1. InAlSb2 [R3m], +0.75% biaxial strain in the (0001) plane: TASK calculated smallest direct gap 1.324 eV
2. O6 Sb1 Sc1 Zn2 [#146], +3.6% strain along the [0001] axis, no transverse cell relaxation: MVS calculated smallest direct gap 3.436 eV
3. As1 Cl1 Se1 [#156], (0001) biaxial strain, ε∥ = +3%, ε⊥ = 0: revM11 calculated smallest direct gap 5.938 eV
4. GaAl2P3 [I-4m2], -2% biaxial strain in the (001) plane: DD-r2SCANH calculated smallest direct gap 2.854 eV
5. Hf1 S3 Se3 Sn2 [#156]: HSE06+D3(BJ) calculated smallest direct gap 2.027 eV, orientationally averaged effective hole mass (harmonic average) 0.337 m₀
6. Ba4 O1 S3 [#12]: DD-PBE0 calculated smallest direct gap 3.669 eV
7. Ge2Bi2S5 [R3m]: HSEsol (remark: doubtful: the gap is so narrow that the bands may be crossed or inverted) calculated smallest direct gap 0.313 eV
8. Cd5ZnSe6 [P3m1]: B3LYP+SOC calculated smallest direct gap 1.611 eV
9. Al1 Ga3 In3 P7 [#160]: DFT (LDA) calculated smallest direct gap 0.735 eV
10. Ba1 In1 Sb1 [#156]: hybrid DFT (HSE06) calculated smallest direct gap 0.840 eV, orientationally averaged effective hole mass (harmonic average) 0.211 m₀
11. SnBi4S7 [P-3m1]: hybrid DFT (HSE06) calculated smallest direct gap 1.092 eV
12. CaTlO6Br [P312], on the lattice of CaTlO6I: DFT (r2SCAN) calculated smallest direct gap 1.154 eV
13. MgZrO3 (magnesium zirconate) [#74]: hybrid DFT (HSE06) calculated smallest direct gap 4.785 eV
14. F6 Hg1 Ni1 [#148]: GW (G₀W₀@r2SCAN) calculated smallest direct gap 3.515 eV
15. 2H-silver aluminum oxide: PBE0 calculated smallest direct gap 4.905 eV
16. Hf2 S4 Se1 Sn1 Te1 [#8], +3.38% [100]/[010] shear strain: HSE06+D3(BJ) (remark: doubtful) calculated smallest direct gap 1.196 eV